[DFT (PBEsol)] Ag2CuS2 (P21/c, No. 14): mean distance between the copper site and the 2 closest atoms = 2.280 angstrom
[DFT (PBEsol)] PdCu2F5 (C2/m, No. 12): mean distance between the copper site and the 2 closest atoms = 1.829 angstrom